Crystal	Symmetry	Theory	Minimal coincident interface area (MCIA) with Si(001) at 2% tolerance [Å²]	Misfit strain for the best simple lattice match to Si(001) [%]
triclinic Ga₈Be₃GeSi₂B₂As₁₆	P1	r²SCAN	59	0.3
orthorhombic SnGa₄ZnBeGeP₈	Pmn2₁	r²SCAN	148	17.9
monoclinic Ti₃ZrCdCa₃O₁₂	P2	r²SCAN	59	0.2